We ran HSE06 on Cs$_{4}$NaU$_{3}$O$_{12}$ (#229) and found that its maximum absolute site-projected moment within O spheres is 0.14 μB. We ran HSE06 on Sr$_{2}$NiSbO$_{6}$ (#87) and found that its maximum absolute site-projected moment within Ni spheres is 1.00 μB.